Computed values

Formula	Space group	Case	Theory	Remark	Result
surface-hydroxylated m-ZrO2(-111) (4.5 OH_br/nm²)	-	surface Zr atom (bonded to 7 O; 1.6 Å below the adsorbate-free surface's top heavy atom) beside reacted H2O2 (split into HO2 (on Zr) and H (on O)), surface coverage 0.75 nm⁻²	HSE06 ΔSCF on r²SCAN+rVV10 geometries	its lab check passed, but had no case like this; its calibration, in a metal, may not carry over; other products may be lower; less sure for a transition metal in a compound	Zr 3d5/2 BE (vs. E_vac of the adsorbate-free surface, one-point calibration to experiment) 185.92 eV
amorphous SiO2 surface with an OH density of 4.1 nm⁻²	-	reaction O-H* + MoF6 → O-MoF5* + HF at a full inhibitor layer of ethanol (bound by EtOH + OH* → C2H5O* + H2O; 3.4 per nm²), less one molecule per cell,, supercell area of 1.45 nm²	r²SCAN+rVV10	not checked against measurements; one patch of a glass that a learned potential made; the slab has a lower form	transition-state energy relative to the separated reactants 0.18 eV; activation energy from the adsorbed state 0.54 eV; ΔE, separated reactants → adsorbed products 0.08 eV; reaction energy between isolated reactants and isolated products -0.03 eV
cyclo[CH(SiCl)CHCHCHCH]* on Co/Si-terminated CoSi2(110)	-	-	RPBE//rev-vdW-DF2	the same calculation in rev-vdW-DF2 missed its lab check	formation energy relative to HCl(g), SiH4(g), CH4(g) and H2(g) 5.69 eV
Si(100)-(2×1):H with one H per dimer atom	-	reaction Si-H* + Hf(MeCp)2Me(OMe) → Si-Me* + HfH(MeCp)2(OMe) (Hf(MeCp)2Me(OMe) = methoxo(methyl)bis(methylcyclopentadienyl)hafnium), supercell area of 1.18 nm²	r²SCAN+rVV10	-	Si-C distance of the bond formed in the reaction, in the product geometry 1.89 Å
amorphous Si3N4 with 4.3 NH2 and 4.3 NH per nm²	-	bis(tert-butylimido)bis(dimethylamido)molybdenum adsorbed on a full inhibitor layer of acetic acid (bound by AcOH + NH2* → C2H3O2* + NH3; 4.3 per nm²), less one molecule per cell,, 1.16 nm² cell	rev-vdW-DF2//r²SCAN+rVV10	not checked against measurements; one patch of a glass that a learned potential made; the slab has a lower form	ΔE_ads for the molecularly adsorbed state (negative = stable) -0.84 eV
atomic H adsorbed on Si-terminated MnP-type RhSi(011) (axes b < a < c)	-	-	optB88-vdW//rev-vdW-DF2	the same calculation in rev-vdW-DF2 missed its lab check	ΔE_f (vs. H2(g)) -0.31 eV
gaseous butane	-	C atom (bonded to 3 H and C; one of 2 alike), isolated molecule	r²SCAN+rVV10	-	internuclear distance of the carbon-hydrogen bond 1.09 Å; interatomic distance between bonded C atoms 1.52 Å
adsorbed Al(CH3)2Cl on Al-terminated RuAl(100)	-	-	rev-vdW-DF2	this method missed its lab check on binding energies	ΔG_ads (harmonic approximation, 200 °C, 10 Pa) -0.33 eV; ΔG_ads (harmonic approximation, 300 °C, 10 Pa) -0.04 eV; ΔG_ads (harmonic approximation, 400 °C, 10 Pa) 0.25 eV
wurtzite ZnO with Mg on 66.7% of the cation sites	-	(0001) film at +1% biaxial strain, one quasi-random Mg32Zn16O48 cell, lowest unconstrained path found for polarization reversal in 48 formula units	HSE06 on r²SCAN+rVV10 geometries	-	calculated band-gap energy (at the transition state) 4.06 eV
CH2CHCH* → CHCHCH* + H* on the Al-terminated θ-CuAl2(001) surface	-	-	r²SCAN+rVV10//rev-vdW-DF2	not checked against measurements	reaction energy for separately adsorbed reactants and products 0.50 eV
indium monophosphide (InP)	-	Al substitutional on In (Al_In), uncharged	PBEsol	-	onsite force constant Φ_ii of the aluminum atom along any direction 9.3 eV/Å²
H2O adsorbed on Pt(111)	-	-	rev-vdW-DF2	this method missed its lab check on binding energies	ΔG_ads (harmonic approximation, 200 °C, 10 Pa) 0.63 eV; ΔG_ads (harmonic approximation, 300 °C, 10 Pa) 0.83 eV; ΔG_ads (harmonic approximation, 400 °C, 10 Pa) 1.02 eV
low-density amorphous InGaZnO4 (5.53 g/cm³)	-	Zn atom (bonded to 4 O at 1.87 to 2.12 Å), melt-quench model no. 5, without defects	HSE06 on r²SCAN geometries	such values missed their lab check; a learned potential made the glass	nuclear quadrupole coupling constant C_Q of ⁶⁷Zn -24.9 MHz
amorphous In-Ga-Zn-O (In:Ga:Zn = 10:1:1)	-	O atom (bonded to 4 In; 3.58 Å from the defect) at interstitial H (charge -1; as a hydroxyl; nearest metals In at 2.6 Å, In at 2.6 Å, In at 2.6 Å, In at 2.7 Å and In at 3.4 Å)	r²SCAN	such values missed their lab check; a learned potential made the glass; it may ionize in a larger cell; metals trap two of the electrons, and in HSE06 such forms are almost never as stable as charge +1	¹⁷O quadrupolar coupling constant C_Q 3.66 MHz; asymmetry η_Q of the quadrupole coupling tensor 0.36
moly disilicide (MoSi2)	I4/mmm	interstitial Ge (Ge_i) diffusion	optB86b-vdW on r²SCAN geometries	not checked against measurements; a lower, disordered structure isn't counted	activation energy for migration within the (001) plane 0.78 eV; 3D migration barrier 2.59 eV
amorphous In-Ga-Zn-O (In:Ga:Zn = 2:1:2)	-	Zn atom (neighbours O at 1.97, 2.01, 2.03 and 2.10 Å; H at 1.83 Å; nearest metal Zn at 2.85 Å; 1.83 Å from the defect) at interstitial H (charge -1; as H on metal; nearest metals Zn at 1.8 Å, In at 1.9 Å, Zn at 2.4 Å, In at 3.3 Å and Zn at 3.4 Å)	r²SCAN	such values missed their lab check; a learned potential made the glass; usually not the lowest form at this charge	nuclear quadrupole coupling constant C_Q of ⁶⁷Zn 14.8 MHz; asymmetry η_Q of the quadrupole coupling tensor 0.65
the reaction CHCHCHCHCHO* → CCHCHCHCHO* + H* on Ni(111)	-	-	RPBE//rev-vdW-DF2	-	transition-state energy relative to the adsorbed reactant 0.63 eV
bare TiN(100)	-	reaction [C2F3O2]* + Ru(tmm)(CO)3 → [C2F3O2]Ru(tmm)(CO)2* + CO (Ru(tmm)(CO)3 = tricarbonyl(trimethylenemethane)ruthenium) at a full inhibitor layer of CF3COOH (bound by CF3COOH → C2O2F3* + ½ H2; 5.6 per nm²), 1.78 nm² cell	optB88-vdW//r²SCAN+rVV10	not checked against measurements; from a constrained structure, not a true saddle; its electronic state is in doubt	activation energy from the adsorbed state 7.80 eV
gaseous La(OMe)	-	name: methoxolanthanum	PBE0-D3(BJ)//ωB97X-D3(BJ)	not checked against measurements; not a one-electron transition, so may not be a spectrum's first strong band	ionisation energy (vertical) 5.27 eV
deprotonation of C5H10NO4⁺ to C5H9NO4 and H⁺ in aqueous solution	-	ligand, in any protonation state: L-glutamate	PBE0-D3(BJ)/SMD//B3LYP-D4 with no outer waters and a literature proton hydration energy	the same calculation in ωB97M-V/SMD missed its lab check; the method's mean absolute error on like measurements is 3.8 log units	acid ionization constant (pK_a) at 25 °C 2.8
anatase TiO2 co-doped with 1 Zn substituting for Ti and 2 interstitial H per 8 formula units	-	lowest-energy configuration found, zero stress, space group P1	r²SCAN+rVV10	not checked against measurements	average Ti–ligand bond length 1.944 Å; Ti effective coordination number 5.8; average Zn–ligand bond length 2.060 Å; Zn effective coordination number 6; average H–ligand bond length 0.989 Å; H effective coordination number 1
dissociation of adsorbed SiHI into adsorbed SiH and I on Cu(111)	-	-	rev-vdW-DF2	this method missed its lab check	transition-state energy relative to the adsorbed reactant 0.06 eV
amorphous In-Ga-Zn-O (In:Ga:Zn = 1:2:1)	-	Zn atom (with a share of the trapped electrons; neighbours O at 1.89, 1.98 and 2.04 Å; nearest metal Ga at 2.38 Å; 3.44 Å from the defect) at an O vacancy holding one H (charge -1; as H on metal; the missing O was bonded to 1 In, 2 Ga and 1 Zn; nearest metals Zn at 1.8 Å, In at 2.2 Å, Ga at 2.4 Å, Ga at 3.1 Å and Zn at 3.4 Å)	HSE06 ΔSCF on r²SCAN geometries	not checked against measurements; a learned potential made the glass; it may ionize in a larger cell; metals trap two of the electrons, and in HSE06 such forms are almost never as stable as charge +1; without the cell's charged background, about 0.2 eV higher per unit of positive charge	Zn 2p chemical shift in binding energy, referenced to the average of all Zn sites in the defect-free film -0.61 eV
SiO2 on Si(001) (model 2)	-	Si atom (bonded to 1 H at 1.46 Å, 1 O at 1.66 Å and 2 Si at 2.37 to 2.38 Å; bonded to the added H; 2.6 Å into the Si from the interface) at a regular Si-Si bond with added H and NH2 (charge 0; 0.4 Å into the Si from the interface) in a stack	HSE06 ΔSCF	atoms' shifts narrowly missed their lab check; one small model of the interface; the frozen core made Si's shifts 12% too large in test molecules	ΔBE (Si 2p, same atom, with defect minus without) -0.09 eV
gaseous Ir(SiH3)(CO)2	-	name: dicarbonyl(silyl)iridium	B2GP-PLYP-D3(BJ)//ωB97X-D3(BJ)	not checked against measurements	ionisation energy (vertical) 8.70 eV; adiabatic ionization energy (AIE) 8.21 eV; vertical electron affinity 1.56 eV; EA_ad 1.83 eV; VDE of the anion 2.03 eV
*RhCl2 + *H → *RhCl + *HCl on Rh(111)	-	-	harmonic transition-state theory on optB88-vdW//rev-vdW-DF2	the same calculation in rev-vdW-DF2 missed its lab check on barriers; only an estimate, as no saddle converged	log10 of the forward rate coefficient in s⁻¹ per surface site at 200 °C, for unit coverages of the reactants -3.4; log10 of the forward rate coefficient in s⁻¹ per surface site at 300 °C, for unit coverages of the reactants -0.3; log10 of the forward rate coefficient in s⁻¹ per surface site at 400 °C, for unit coverages of the reactants 1.9; log10 of the reverse rate constant in s⁻¹ at 300 °C, per site at unit coverages 12.1
clean (110) facet of W	-	reaction HfCp(OMe)3 → Hf(OMe)3* + C5H5* (HfCp(OMe)3 = (cyclopentadienyl)trimethoxohafnium), supercell area of 1.13 nm²	optB88-vdW//r²SCAN+rVV10	r2SCAN+rVV10 missed its lab check on barriers	activation energy from the adsorbed state 1.41 eV; transition-state energy relative to the separated reactants -1.97 eV
amorphous gallium zinc oxide with an atomic Ga:Zn ratio of 1:2	-	Zn atom (neighbours O at 1.86, 1.96 and 2.13 Å; nearest metal Zn at 2.51 Å; 2.03 Å from the defect) with the most spin in its sphere at an O vacancy (charge +1; the missing O was bonded to 1 Ga and 3 Zn; nearest metals Zn at 2.0 Å, Zn at 2.1 Å, Zn at 2.3 Å, Zn at 3.0 Å and Ga at 3.0 Å)	r²SCAN	not checked against measurements; a learned potential made the glass; the isotropic part lacks core polarization; this form is never the stable one in HSE06	isotropic HFCC of ⁶⁷Zn 276 MHz; smallest-magnitude principal component of the zinc-67 hyperfine interaction 263 MHz; intermediate-magnitude ⁶⁷Zn A-tensor principal component 266 MHz; ⁶⁷Zn hyperfine coupling A_zz (largest-magnitude principal value) 297 MHz
surface reaction MoO(NH)(ads) → MoON(ads) + H(ads) on the Mo/N-terminated (001) plane of β-Mo2N	-	-	harmonic transition-state theory on optB88-vdW//rev-vdW-DF2	the same calculation in rev-vdW-DF2 missed its lab check on barriers	200 °C forward rate constant, log10(k/s⁻¹) -2.8; 300 °C forward rate constant, log10(k/s⁻¹) 0.0; 400 °C forward rate constant, log10(k/s⁻¹) 2.0; log10 of the reverse rate constant in s⁻¹ at 300 °C, per site at unit coverages 3.8
adsorbed AlH2Br on Al-terminated Al3Ta(110)	-	-	optB88-vdW//rev-vdW-DF2	the same calculation in rev-vdW-DF2 missed its lab check on binding energies	ΔG_ads (harmonic approximation, 200 °C, 10 Pa) -0.78 eV; ΔG_ads (harmonic approximation, 300 °C, 10 Pa) -0.51 eV; ΔG_ads (harmonic approximation, 400 °C, 10 Pa) -0.25 eV
Mg-Ta co-doped h-BN-like GaN (25% Mg, 12.5% Ta of cation sites), constrained to be planar	-	cell and ions relaxed to zero stress, single Ga30Mg12Ta6N48 SQS cell	HSE06 on r²SCAN+rVV10 geometries	not checked against measurements	energy relative to the wurtzite-type (B4) structure 218.2 meV per formula unit
aqueous cleavage of the Si-O bond of SiF2-O in the ring SiF2O(SiH2O)2 (a cluster model of strained SiO2) by acid hydrolysis with H3O⁺	-	1 M etchant, 3 more waters treated explicitly, associative channel, distinct from the lowest-lying path found	LC-ωPBE-D3(BJ)/SMD//B3LYP-D4	this method missed its lab check; probably too high, as the hydronium must stay beside the bond	effective activation Gibbs energy at 25 °C (maximum rise above the lowest preceding minimum, reactants included) 82.7 kJ mol⁻¹